Calculated properties

C5H10N2O6 (space group P21), at 6 GPa
functional: r2SCAN+rVV10
calculated E_g (direct): 5.220 eV

hexagonal Cs4Rb2SbP (space group P-6m2)
functional: DFT-HSE06
calculated E_g (direct): 0.743 eV
direction-averaged hole mass m_h (harmonic mean): 1.322 m0

rhombohedral Mg4SSe2Te (space group R3m)
functional: DFT-HSE06
calculated E_g (direct): 2.322 eV

SrPbW2Se8 (space group I-4)
functional: DFT-HSE06
calculated E_g (direct): 1.373 eV
direction-averaged hole mass m_h (harmonic mean): 0.985 m0

monoclinic GaB4AsSb4 (space group Cm)
functional: DFT-HSE06
calculated E_g (direct): 0.725 eV

tetragonal MgAg2SnSe4 (space group I-42m)
functional: SCAN
calculated E_g (direct): 0.344 eV

orthorhombic K2CuAgHf2O6 (space group Amm2)
functional: DFT-HSE06
calculated E_g (direct): 3.509 eV
50th-percentile optical transition energy: 9.126 eV

Rb2AgP (space group Cmcm)
functional: DFT-r2SCAN
calculated E_g (direct): 1.418 eV